PH₃* on Si-terminated t-MoSi₂(112) was studied in r2SCAN+rVV10//rev-vdW-DF2 (remark: the same calculation in rev-vdW-DF2 missed its lab check on binding energies), where its harmonic free energy of adsorption at 10 Pa (200 °C) equals 0.37 eV, its harmonic free energy of adsorption at 10 Pa (300 °C) equals 0.59 eV and its harmonic free energy of adsorption at 10 Pa (400 °C) equals 0.80 eV.
Within r2SCAN+rVV10//rev-vdW-DF2, CH₄ on Mo(110) (remark: the same calculation in rev-vdW-DF2 missed its lab check on binding energies) is found to have a harmonic free energy of adsorption at 10 Pa (200 °C) of 0.61 eV, a harmonic free energy of adsorption at 10 Pa (300 °C) of 0.76 eV and a harmonic free energy of adsorption at 10 Pa (400 °C) of 0.90 eV.